## CuLi4Cl5 (space group R3m), palladium atom occupying a lithium lattice site (site 3 of 4), 1 in 16
r²SCAN results
net spin moment of the cell: 1 μB
largest spin moment on one atom: 0.555 μB

## VNCl4 (space group P-1), neutral nitrogen self-interstitial, 36-atom cell
r²SCAN+rVV10 results
net spin moment of the cell: 3 μB
largest spin moment on one atom: 1.647 μB

## Al5Ga2Sb7 (space group R3m), lead atom occupying an aluminum lattice site (site 3 of 5), 6.67% Pb
r²SCAN results
remark: doubtful
net spin moment of the cell: 0.250 μB
largest spin moment on one atom: 0.025 μB

## InAl3B2P6 (space group P3m1), neutral P vacancy (site 6 of 6), 36-atom cell
mBEEF results
net spin moment of the cell: 1 μB
largest spin moment on one atom: 0.135 μB

## antifluorite Mg2Ge, ruthenium atom occupying a magnesium lattice site, 1 in 32
HSE results
remark: doubtful
net spin moment of the cell: 2 μB
largest spin moment on one atom: 0.322 μB

## Rb2CN2 (space group C2/m), boron atom occupying a carbon lattice site, 1 in 7
GGA-PBEsol results
net spin moment of the cell: 1 μB
largest spin moment on one atom: 0.232 μB

## MoLa2O6 (space group I4_1/acd), ruthenium atom occupying a molybdenum lattice site, 1 in 4
WC results
net spin moment of the cell: 2 μB
largest spin moment on one atom: 1.020 μB

## ZrLaSbO6 (space group P312), nitrogen atom occupying an oxygen lattice site, 16.7% N
r²SCAN results
net spin moment of the cell: 1 μB
largest spin moment on one atom: 0.725 μB

## KBaVF6 (space group P3m1), neutral F vacancy (site 1 of 2), 27-atom cell
GGA-PBEsol results
net spin moment of the cell: 7 μB
largest spin moment on one atom: 1.843 μB

## Li3N (space group P6/mmm), oxygen atom occupying a nitrogen lattice site, 1 in 8
LAK results
remark: doubtful
net spin moment of the cell: 0.928 μB

## ordered AlTa0.5Nb0.5O4 (space group Cm), nitrogen atom occupying an oxygen lattice site (site 8 of 8), 12.5% N
GGA-PBEsol results
net spin moment of the cell: 1 μB
largest spin moment on one atom: 0.516 μB

## ordered AlP0.5As0.5 (space group C2), neutral phosphorus vacancy (site 1 of 3), 36-atom cell
DFT-LDA results
remark: doubtful
net spin moment of the cell: 0.152 μB
largest spin moment on one atom: 0.009 μB

## zinc-blende AlN, nickel atom occupying an aluminum lattice site, 1 in 27
TM results
net spin moment of the cell: 3.003 μB
largest spin moment on one atom: 1.711 μB

## In4Ga2AlP7 (space group Cm), neutral Al-on-P antisite (site 3 of 7), 42-atom cell
HSE results
remark: doubtful
net spin moment of the cell: 2 μB

## NbLaMg2N4 (space group Pmn2_1), barium atom occupying a lanthanum lattice site, 1 in 4
r²SCAN results
net spin moment of the cell: 1 μB
largest spin moment on one atom: 0.246 μB

## γ-Y2Si2O7, indium atom occupying a silicon lattice site, 1 in 8
GGA-PBEsol results
net spin moment of the cell: 1 μB
largest spin moment on one atom: 0.153 μB

## SnTlCl3 (space group P-1), bismuth atom occupying a tin lattice site, 1 in 6
DFT-LDA results
net spin moment of the cell: 0.999 μB
largest spin moment on one atom: 0.363 μB

## AgFe2GaTe4 (space group I-42m), Li substituting for Fe, 1 in 8
r²SCAN results
remark: doubtful: the moment doesn't fit the electron count, so bands are partly filled on this k-mesh
net spin moment of the cell: 4.312 μB
largest spin moment on one atom: 3.436 μB

## K3H2GeNO3 (space group P-1), neutral nitrogen vacancy, 40-atom cell
BEEF-vdW results
net spin moment of the cell: 0.926 μB
largest spin moment on one atom: 0.044 μB

## FeGe3 (space group P-1), neutral germanium vacancy (site 2 of 3), 32-atom cell
r²SCAN results
remark: doubtful: the moment doesn't fit the electron count, so bands are partly filled on this k-mesh
net spin moment of the cell: 1.212 μB
largest spin moment on one atom: 1.765 μB

## AlAgS2 (space group P3m1), platinum atom occupying an aluminum lattice site, 1 in 9
DFT-LDA results
remark: doubtful
net spin moment of the cell: 0.002 μB
largest spin moment on one atom: 0.001 μB

## Gd2Sn2O7 (space group Fd-3m), C substituting for O (next to 4 Gd), 1 in 28
GGA-PBEsol results
net spin moment of the cell: 58 μB
largest spin moment on one atom: 6.880 μB

## cubic BaZrO3 (space group Pm-3m), P substituting for O, 4.17% P
PBEsol+SOC results
net spin moment of the cell: 1 μB
largest spin moment on one atom: 0.303 μB
largest orbital moment on one atom, in size: 0.002 μB

## NiPd2CoFe4 (space group P4/mmm), neutral interstitial nitrogen, 32-atom cell
HSE results
net spin moment of the cell: 63.77 μB
largest spin moment on one atom: 3.399 μB